Simulation summary

triclinic CuAgGeS3 in P1
functional: r2SCAN
volumetric mass density: 4.672 g/cc
average nearest-neighbor distance ⟨dNN⟩: 2.279 angstrom
average nearest-neighbor distance around Cu (CN = 4): 2.279 angstrom
average nearest-neighbor distance around Ag (CN = 4): 2.542 angstrom

hexagonal MoNi7 in P-6m2, neutral vacant Ni site (Va_Ni) (site 3 of 3), 24-atom cell, Mo-rich growth conditions
functional: r²SCAN+rVV10
ΔEf: 1.80 eV

rhombohedral ZrCo3B2 in R-3m, Hf-for-Zr substitution (Hf_Zr) (site 1 of 2), on 1 of 6 sublattice sites
functional: r2SCAN
substitution energy: -0.12 eV

rhombohedral Ca2LuSbO6 in R-3, (11-20)-oriented surface, film thickness 11.4 Å
functional: HSE06
calculated smallest direct gap: 3.987 eV

monoclinic Y2Cu3AlGa in Cm
functional: PBEsol
longitudinal sound velocity vl (polycrystalline): 4.829 km s⁻¹
transverse acoustic velocity vT in polycrystalline form: 2.563 km s⁻¹
elastic Debye temperature θD: 328.3 K

cubic YbGa in Pm-3m, (110)-oriented surface, film thickness 12.4 Å
functional: PET-OMat-S (machine-learned potential)
surface energy σ: 1.01 J/m^2

tetragonal Ca2Mg3La in P4/mmm, (101)-oriented surface, film thickness 11.1 Å
functional: LDA
work function Φ: 3.15 eV

orthorhombic Ni5PdAgBi in Amm2
functional: PBEsol+DMFT
maximum dynamically screened moment of a d shell in the paramagnetic state: 0.302 μB
largest unscreened (instantaneous) d-shell local moment: 1.004 μB
quasiparticle mass renormalization: 2.203